{"compound": "Al4 Ni3 Pt1", "space_group": "Pmmm, orthorhombic", "system": "on the lattice of Ru3PtAl4", "method": "LDA (VWN)", "DOS within ~0.2 eV of EF [states/eV per atom]": 0.394}
{"compound": "Cu2 La1 Sc1", "space_group": "Fm-3m, cubic", "method": "r2SCAN", "DOS within ~0.2 eV of EF [states/eV per atom]": 0.758, "direction-averaged Drude plasma frequency [eV]": 4.649, "product of resistivity and electron mean free path, averaged over directions [10⁻¹⁶ Ω m²]": 11.34}
{"compound": "Ag1 Cu4", "space_group": "I4/m, tetragonal", "method": "AM05", "DOS within ~0.2 eV of EF [states/eV per atom]": 0.292}
{"compound": "Cr1 Hf2 In1", "space_group": "P4/mmm, tetragonal", "system": "+2.4% uniaxial strain along [100]", "method": "PBEsol", "DOS within ~0.2 eV of EF [states/eV per atom]": 0.704, "⟨vF⟩ [10⁵ m/s]": 3.210, "energy difference ΔE with respect to the unstrained lattice [meV atom⁻¹]": 3.942, "uniaxial stress (tension positive) [GPa]": 2.782}
{"compound": "Ge1 Si1 Ti2 Zr2", "space_group": "P4mm, tetragonal", "method": "HISS", "remark": "doubtful: the average over energy may be far from the value at the Fermi level itself, and can even change the other way", "DOS within ~0.2 eV of EF [states/eV per atom]": 0.615}
{"compound": "Ni1 Te1", "space_group": "R-3m, rhombohedral", "method": "HSE12s+SOC", "DOS within ~0.2 eV of EF [states/eV per atom]": 0.531, "⟨vF⟩ [10⁵ m/s]": 6.401}
{"compound": "Ag2 Pb1 S2 Te2 Zn1", "space_group": "Fmm2, orthorhombic", "method": "vdW-DF-cx", "DOS within ~0.2 eV of EF [states/eV per atom]": 0.300}
{"compound": "Ag1 Mo4 Ru1 W2", "space_group": "Pmmm, orthorhombic", "method": "HSE06", "DOS within ~0.2 eV of EF [states/eV per atom]": 0.781}
{"compound": "Cu2 Si1 Te3", "space_group": "Imm2, orthorhombic", "method": "MS1", "DOS within ~0.2 eV of EF [states/eV per atom]": 0.116}
{"compound": "W4CuAl5", "space_group": "P4/mmm", "method": "AM05", "DOS within ~0.2 eV of EF [states/eV per atom]": 0.608}
{"compound": "Ag1 Au1 Mg1 Pd1", "space_group": "Pmmm, orthorhombic", "method": "r2SCAN", "DOS within ~0.2 eV of EF [states/eV per atom]": 0.215, "⟨vF⟩ [10⁵ m/s]": 9.050, "direction-averaged Drude plasma frequency [eV]": 5.934, "product of resistivity and electron mean free path, averaged over directions [10⁻¹⁶ Ω m²]": 15.70}
{"compound": "Au1 Pd1 Zn1", "space_group": "I4mm, tetragonal", "method": "AM05", "DOS within ~0.2 eV of EF [states/eV per atom]": 0.282, "⟨vF⟩ [10⁵ m/s]": 9.192}
{"compound": "F6 Hg1 Na1 Rb2", "space_group": "Fm-3m, cubic", "system": "on the lattice of Rb2NaZnF6", "method": "PBEsol", "remark": "doubtful: the average over energy may be far from the value at the Fermi level itself, and can even change the other way", "DOS within ~0.2 eV of EF [states/eV per atom]": 0.809}
{"compound": "Bi1 In1 S2", "space_group": "P2/c, monoclinic", "method": "HSE06", "DOS within ~0.2 eV of EF [states/eV per atom]": 0.102}
{"compound": "Ga2 Mg1", "space_group": "Fd-3m, cubic", "method": "PBEsol", "DOS within ~0.2 eV of EF [states/eV per atom]": 0.384}
{"compound": "Hf1 N1 Zr3", "space_group": "Pm-3m, cubic", "method": "BEEF-vdW", "DOS within ~0.2 eV of EF [states/eV per atom]": 0.878}
{"compound": "Be1 Mn3 Se4", "space_group": "R3m, rhombohedral", "method": "LDA", "remark": "not the ground state", "DOS within ~0.2 eV of EF [states/eV per atom]": 0.429, "spin polarization ratio near the Fermi energy [%]": -52.27, "largest on-site spin moment [μB]": 4.168}
{"compound": "Nb1 Pt2 S3 Se3", "space_group": "Cm, monoclinic", "method": "HSE06+D3(BJ)", "DOS within ~0.2 eV of EF [states/eV per atom]": 0.208}
{"compound": "MgPt2In", "space_group": "Cmcm", "method": "mBEEF", "DOS within ~0.2 eV of EF [states/eV per atom]": 0.248}
{"compound": "TiCu2Ir", "space_group": "Fm-3m", "method": "PBEsol", "DOS within ~0.2 eV of EF [states/eV per atom]": 1.415, "⟨vF⟩ [10⁵ m/s]": 2.177, "direction-averaged Drude plasma frequency [eV]": 4.670, "product of resistivity and electron mean free path, averaged over directions [10⁻¹⁶ Ω m²]": 6.690}
{"compound": "Nb1 Ni1 Ti2", "space_group": "P4/mmm, tetragonal", "method": "HSE06", "DOS within ~0.2 eV of EF [states/eV per atom]": 0.855, "⟨vF⟩ [10⁵ m/s]": 3.858}
{"compound": "Ti2N", "space_group": "R-3m", "method": "WC", "DOS within ~0.2 eV of EF [states/eV per atom]": 0.824, "⟨vF⟩ [10⁵ m/s]": 2.967}
{"compound": "C2 Ge1 Si2 Sn1", "space_group": "P3m1, trigonal", "system": "+5.4% shear strain between [1-100] and [11-20]", "method": "r2SCAN+D3(BJ)", "DOS within ~0.2 eV of EF [states/eV per atom]": 0.121, "energy difference ΔE with respect to the unstrained lattice [meV atom⁻¹]": 10.66, "shear stress τ [GPa]": 3.879}
{"compound": "Hf1 N4 Nb1 W2", "space_group": "P3m1, trigonal", "method": "LDA", "DOS within ~0.2 eV of EF [states/eV per atom]": 0.457}